Mg$_{2}$ZrCu (P4/mmm); DFT (PBEsol); electron-phonon resistivity at 300 K 24 μΩ cm
Cd$_{2}$MgS$_{2}$Te (Imm2); r2SCAN meta-GGA; calculated minimum vertical band gap 1.563 eV
LaInTe2 (R3m), -1% uniaxial strain along [11-20]; r2SCAN meta-GGA; average volume per atom 38 Å^3/atom
CdHg$_{6}$S$_{7}$ (R3m); Stillinger-Weber (force field); isotropic shear modulus μ (Hill approximation) 26.31 GPa; Young's modulus (Voigt–Reuss–Hill average) 69.84 GPa; single-crystal elastic constant C11 105.8 GPa; single-crystal elastic constant C12 49.75 GPa; single-crystal elastic constant C13 46.55 GPa; single-crystal elastic constant C33 109.9 GPa
LuAlBr$_{5}$Cl (P1); HSE06+D3; average volume per atom 31 Å^3/atom
Na$_{2}$CdSnSe$_{3}$S (P1); MACE-MPA-0 (machine-learned potential); average volume per atom 31 Å^3/atom
ScInN$_{2}$ (P2/m); HSE06 hybrid DFT; calculated minimum vertical band gap 2.769 eV; reciprocal of the direction-averaged inverse hole effective mass 0.591 m_0
MgNiCu (Imma); PET-OMat-S (machine-learned potential); lowest ω$_{opt}$(Γ) (< 0 if imaginary) 103.1 cm^-1
IrSiS (P2$_{1}$/c); r2SCAN+rVV10; average volume per atom 16 Å^3/atom
Ba$_{5}$CaGa$_{2}$O$_{2}$ (I4/mmm); r2SCAN meta-GGA; density 4.922 g/cm^3; mean NN distance 2.812 Å; unit-cell parameter a 7.790 Å; cell parameter along the c axis 9.986 Å; average distance d$_{avg}$ from Ca to the 2 nearest atoms 2.327 Å; average distance d$_{avg}$ from Ba to the 2 nearest atoms 2.741 Å
Au7Cu (Fm-3m); DFT (PBEsol) (remark: without LO-TO splitting); highest Γ-point phonon frequency 169 cm^-1
Pb4GeSn3 (Cmm2), +3.6% uniaxial strain along [001]; HSE06 hybrid DFT; average volume per atom 37 Å^3/atom
ZrVBr6 (P-31m), at 1.5 GPa; rVV10; average volume per atom 28 Å^3/atom
Sc$_{4}$BiTe$_{4}$ (C2/m); HSE06 hybrid DFT; calculated E$_{gap}$ 0.0 eV
La$_{2}$AsTe (R$\bar{3}$m), -1% biaxial strain parallel to (11$\bar{2}$0); PET-OMat-S (machine-learned potential); strain energy per atom 2.149 meV atom⁻¹; mean biaxial stress (tension positive) -1.096 GPa
La$_{3}$YS$_{6}$ (P3m1); r2SCAN meta-GGA; unit-cell parameter a 4.585 Å; cell parameter along the c axis 14.31 Å; density 4.448 g/cm^3; mean NN distance 2.837 Å; smallest first-neighbour distance of sulfur 2.719 Å; longest S–X distance (X = first-shell neighbor) 3.702 Å